Calculated properties

formula & symmetry & theory & remark & result \\
\hline
trigonal Ba3MgNb2O9 (0001)/tetragonal MnF2 (101) heterojunction & - & r2SCAN+rVV10 with HSE06 band edges & - & valence offset (film less substrate) -0.621 eV; conduction offset (film less substrate) -1.18 eV \\
Pt3Mg/amorphous HfSiO4 interface & - & r2SCAN with HSE06 band edges & a learned potential made the glass; doubtful & hole barrier 4.34 eV \\
AlAu on amorphous Al2O3 & - & DFT (r2SCAN) & a learned potential made the glass; this method failed a lab check: effective work function on HfO₂ & effective work function 4.05 eV \\
tetragonal Hf3Ge2 (111) on a cubic InSb (110) substrate & - & r2SCAN+rVV10 & this method failed a lab check: work of separation & work of separation 1.94 J/m² \\
tetragonal Sn (101) on a cubic SmRh (110) substrate, fit 2 & - & r2SCAN+rVV10 & - & work of separation 2.11 J/m²; shortest distance across 2.65 Å; contact potential 0.558 eV \\
Ca3Mo/amorphous Al2O3 interface & - & r2SCAN with HSE06 band edges & a learned potential made the glass; doubtful & hole barrier 5.07 eV \\
Mg2ScO3 & Immm & DFT (r2SCAN) & - & shear modulus 118 GPa; Young's modulus 285 GPa \\
Ge0.875Sn0.125/Si0.65625Ge0.25Sn0.09375 on Ge0.9Sn0.1(001) & - & HSE06 + SOC & - & hole barrier from the first layer into the second 0.365 eV; theoretical first layer's gap 0.280 eV \\
Zn0.6875Cd0.3125S0.375Se0.4375Te0.1875/ZnCdSe (Zn content 50%) interface, (001) orientation, at the in-plane lattice constant of Zn0.75Cd0.25Se & - & HSE06 + SOC & - & electron barrier from the first layer into the second -0.205 eV; hole barrier from the first layer into the second 0.164 eV; theoretical first layer's gap 1.77 eV; theoretical second layer's gap 1.73 eV \\
PbO/SnSe heterobilayer & - & r2SCAN+rVV10 with HSE06 band edges & this method failed a lab check: barrier for holes & hole barrier from the lower sheet into the upper 0.861 eV \\
hexagonal CuI (10-10) on a hexagonal MoTe2 (0001) substrate & - & r2SCAN+rVV10 & - & work of separation 0.178 J/m²; shortest distance across 2.58 Å; interface dipole 0.294 eV \\
cubic ScN (100) on a tetragonal GeO2 (100) substrate, fit 2 & - & r2SCAN+rVV10 & - & work of separation 0.555 J/m²; shortest distance across 2.46 Å; interface dipole -1.37 eV \\